Calculated properties

According to transition-state theory on HSE06-D3(BJ)//r2SCAN+rVV10, (cyclopentadienyl)trimethoxohafnium adsorbed on a full inhibitor layer of (dimethylamino)trimethylsilane (bound by SiMe3(NMe2) + H* → SiC3H9* + C2H7N; 2.5 per nm²) on a-HfO$_2$ with an OH site density of 6.7 sites/nm² (1.19 nm² supercell) (remark: not checked against measurements; one patch of a glass that a learned potential made; with estimated vibrations) has an Arrhenius activation energy of molecular desorption at 250 °C of 0.88 eV, a base-10 logarithm of the rate constant for desorption of the intact molecule in s⁻¹ at 150 °C of 7.9, a base-10 logarithm of the rate constant for desorption of the intact molecule in s⁻¹ at 250 °C of 9.9 and a base-10 logarithm of the rate constant for desorption of the intact molecule in s⁻¹ at 350 °C of 11.2.
According to transition-state theory on optB88-vdW//r2SCAN+rVV10, HCl adsorbed on a full inhibitor layer of acetic acid (bound by AcOH + OH* → C2H3O2* + H2O; 0.7 per nm²) on methylated amorphous SiO$_2$ as a model for SiOCH, with 2.8 Si–CH$_3$ nm⁻² and 1.4 OH nm⁻² (1.45 nm² supercell) (remark: r2SCAN+rVV10 missed its lab check on layers' densities and losses; one patch of a glass that a learned potential made; the slab may have a lower form) has an Arrhenius activation energy of molecular desorption at 250 °C of 0.34 eV, a base-10 logarithm of the rate constant for desorption of the intact molecule in s⁻¹ at 150 °C of 10.6, a base-10 logarithm of the rate constant for desorption of the intact molecule in s⁻¹ at 250 °C of 11.4, a base-10 logarithm of the rate constant for desorption of the intact molecule in s⁻¹ at 350 °C of 11.9 and a base-10 logarithm of the rate constant for desorption of the intact molecule in s⁻¹ at 450 °C of 12.3.
According to transition-state theory on optB88-vdW//r2SCAN+rVV10, MoOF4 adsorbed on a full inhibitor layer of aniline (bound by aniline → C6H6N* + ½ H2; 2.7 per nm²), less one molecule per cell, on clean W(110) (1.48 nm² supercell) (remark: not checked against measurements; with estimated vibrations) has an Arrhenius activation energy of molecular desorption at 400 °C of 3.92 eV, a base-10 logarithm of the rate constant for desorption of the intact molecule in s⁻¹ at 250 °C of -19.3, a base-10 logarithm of the rate constant for desorption of the intact molecule in s⁻¹ at 400 °C of -10.9 and a base-10 logarithm of the rate constant for desorption of the intact molecule in s⁻¹ at 550 °C of -5.5.
At the transition-state theory on rev-vdW-DF2//r2SCAN+rVV10 level, GaCl3 adsorbed on a full inhibitor layer of aniline (bound by aniline → C6H6N* + ½ H2; 4.5 per nm²) on pristine TiN(100) (1.78 nm² supercell) (remark: not checked against measurements; its electronic state is in doubt; with estimated vibrations) shows an Arrhenius activation energy of molecular desorption at 250 °C of 0.71 eV, a base-10 logarithm of the rate constant for desorption of the intact molecule in s⁻¹ at 150 °C of 8.9, a base-10 logarithm of the rate constant for desorption of the intact molecule in s⁻¹ at 250 °C of 10.6 and a base-10 logarithm of the rate constant for desorption of the intact molecule in s⁻¹ at 350 °C of 11.7.